Computed values

Q: What does DFT-r2SCAN give for SnTl3Ca4 in P4/mmm, tetragonal?
A: The energy of formation is -0.6 eV/atom.

Task: estimate the DFT-HSE06 result for NaCoS2O8 in C2/m, monoclinic.
Answer: sizes of the largest moments within atomic spheres (Co) 3.14 μB

Task: estimate the DFT-r2SCAN result for ZnTeO3 in Pbca.
Answer: mean electron mass 1.70 m_e

Q: What does DFT-r2SCAN give for Zn4Au5 in P63/mcm, hexagonal?
A: The mean Bader charge (Au) is -0.49 e and the mean Bader charge (Zn) is 0.61 e.

Q: What does DFT-r2SCAN give for ZnPdSrSb2 in P4/nmm, tetragonal?
A: The states at the Fermi level is 0.20 per eV per atom.

Q: What does DFT-r2SCAN give for Zn2TbPN4 in I-42m, tetragonal (remark: 4f levels left out)?
A: The energy above hull is 0.0 meV/atom and the density is 6.94 g/cm³.

Q: What does DFT-r2SCAN give for Zr3RhAu2Zn3 in P-62m?
A: The states at Fermi level with spin-orbit coupling is 0.53 per eV per atom.

Q: What does DFT-HSE06 give for SrCoP2O8 in P-1, triclinic?
A: The calculated least direct gap is 1.10 eV.

Task: estimate the r2SCAN+rVV10 result for 237Np Mössbauer spectroscopy of Np2InTl3S6 in C2/m, monoclinic.
Answer: isomer shift against NpAl2 (Np) 20 mm/s

Task: estimate the r2SCAN+U shifted to the HSE06 gap result for RaVP2O8 in C2/m, monoclinic.
Answer: refractive index at 589 nm (at 16° from c) 1.80, refractive index at 589 nm (along b) 1.82 and refractive index at 589 nm (at 21° from a) 1.95

Task: estimate the DFT-r2SCAN result for Rb2SbO(OH)5 in P-1.
Answer: distance to the next valence band 0.04 eV

Task: estimate the DFT-r2SCAN result for YBO2Se in Cmc21, orthorhombic.
Answer: mean electron mass 1.30 m_e

Task: estimate the DFT-r2SCAN result for PtHfMg in Pnma, orthorhombic.
Answer: resistivity times mean free path along worst axis 24.7 ×10⁻¹⁶ Ω m²

Q: What does DFT-r2SCAN give for AlInBa3Ge2 in Imm2, orthorhombic?
A: The absorption of a small sphere in water (400 to 700 nm) is 13 μm²/μm³ and the absorption of a small sphere in water (700 to 1350 nm) is 4.4 μm²/μm³.

Q: What does DFT-r2SCAN give for FeGaCm3S7 in P63, hexagonal?
A: The sizes of spin moments (with spin-orbit coupling, Fe) is 3.33 μB and the sizes of spin moments (with spin-orbit coupling, Cm) is 6.54 μB.

Q: What does r2SCAN shifted to the HSE06 gap+SOC give for AuCsPo in Pmma, orthorhombic?
A: The refractive index at 589 nm (along a) is 3.80, the refractive index at 589 nm (along b) is 2.31 and the refractive index at 589 nm (along c) is 4.44.

Q: What does DFT-r2SCAN give for Ag2Pd6Ge in P-62m, hexagonal?
A: The resistivity times mean free path along worst axis is 17.7 ×10⁻¹⁶ Ω m².

Q: What does r2SCAN+rVV10 give for PtC10N2H8Cl4 in P-1, triclinic?
A: The electrons per atom (filled shells, N 2p) is 3.5, the band centre from the valence band top (filled shells, N 2p) is -6.10 eV, the electrons per atom (filled shells, H 1s) is 0.7, the band centre from the valence band top (filled shells, H 1s) is -6.58 eV, the electrons per atom (filled shells, Pt 5d) is 8.5 and the band centre from the valence band top (filled shells, Pt 5d) is -1.68 eV.

Q: What does DFT-r2SCAN give for Mo3Hf2Si4 in P21/c, monoclinic?
A: The permittivity at 633 nm (ε1) is 0.24 and the permittivity at 633 nm (ε2) is 21.

Task: estimate the DFT-r2SCAN result for GaPtCa in Pnma, orthorhombic.
Answer: interband ε2 (0.5 eV) 71, interband ε2 (0.75 eV) 40, interband ε2 (1 eV) 29, interband ε2 (1.25 eV) 20, interband ε2 (1.5 eV) 14 and interband ε2 (2 eV) 14

Task: estimate the r2SCAN+rVV10 result for ReO2Br2 in I4/mmm.
Answer: nearest neighbours (Re–O) 1.86 Å and nearest neighbours (Re–Br) 2.47 Å

Q: What does r2SCAN+rVV10 shifted to the HSE06 gap give for Rb2PbCe2S6 in C2/m?
A: The calculated onset above band gap is 0.19 eV, the onset of direct absorption at 10 per μm is 2.59 eV, the direct absorption at 589 nm is 1.8 per μm and the efficiency of an ideal solar cell 0.5 μm thick by direct absorption is 18.2 %.

Q: What does DFT-r2SCAN give for Co6ZrGe6 in P6/mmm, hexagonal?
A: The unscreened plasma energy of free electrons is 3.48 eV, the least unscreened plasma energy over polarisations is 2.22 eV, the sunlight absorbed by an opaque piece is 46 %, the daylight through a 10 nm film is 28 % and the mean interband ε2 from 800 to 2500 nm is 32.

Q: What does DFT-r2SCAN give for Ru2Sc in Fd-3m, cubic (remark: metallic, and in good metals electrons carry most of the heat)?
A: The bulk over shear modulus is 4.56, the longitudinal sound speed is 5.54 km/s, the transverse sound speed is 2.28 km/s, the mean sound speed is 2.58 km/s, the Debye temperature is 304 K and the minimum lattice thermal conductivity is 0.88 W/(m K).

Q: What does r2SCAN+rVV10 shifted to the HSE06 gap give for (C6H10N2)Cl2 in P-1?
A: The refractive index at long wavelengths is 1.77, the electronic permittivity is 3.13, the refractive index at 589 nm is 1.81, the birefringence at long wavelengths is 0.257, the birefringence at 589 nm is 0.284 and the Abbe number is 30.

Task: estimate the DFT-r2SCAN result for Hf in R-3m, rhombohedral.
Answer: unscreened plasma energy of free electrons 4.36 eV, least unscreened plasma energy over polarisations 4.06 eV, lowest plasmon 16.96 eV, plasmonic quality −ε1/ε2 at 633 nm 0.02, sunlight absorbed by an opaque piece 41 % and daylight through a 10 nm film 23 %

Task: estimate the r2SCAN+rVV10 result for PtTeS in C2/m, monoclinic.
Answer: reflectance (450 nm) 56 %, reflectance (550 nm) 52 %, reflectance (633 nm) 51 % and reflectance (650 nm) 51 %

Task: estimate the DFT-r2SCAN result for Rh2YSr in P4/mmm, tetragonal.
Answer: colour CIELAB (L*) 73, colour CIELAB (a*) 4, colour CIELAB (b*) 3 and colour CIELAB (C*) 5

Task: estimate the DFT-r2SCAN result for Pd2Ni in I4/mmm, tetragonal.
Answer: mean Bader basin volume (Ni) 10.5 Å³

Q: What does DFT-r2SCAN give for CsSn2As3O12 in R-3c, rhombohedral?
A: The energy above hull is 0.0 meV/atom, the cohesive energy is 4.37 eV/atom, the density is 4.69 g/cm³ and the formation energy with spin-orbit coupling is -1.598 eV/atom.

Task: estimate the DFT-r2SCAN result for In3AuMg4 in P4/mmm, tetragonal.
Answer: mean Bader charge (Mg) 1.49 e, mean Bader charge (Au) -2.03 e and mean Bader charge (In) -1.31 e

Q: What does r2SCAN+rVV10 give for NdBiI6 in C2 (remark: 4f levels left out)?
A: The calculated band gap is 3.0 eV.